DFT results

HSE06+D3 run on triclinic AsNbO₄ in No. 2, 2D slab, 1 layer finished: electron affinity (EA) = 2.94 eV